Simulation summary

As2 Ga2 In5 P5 [R3m], ε_biax = -1.5% in the (0001) plane; r2SCAN; lowest optical phonon at the zone centre (negative if imaginary): 30.59 cm⁻¹
Sc3FeO (scandium iron oxide) [Pm-3m], ε_biax = -0.5% in the (111) plane; r2SCAN+rVV10; net magnetic moment: 0.23 μB per atom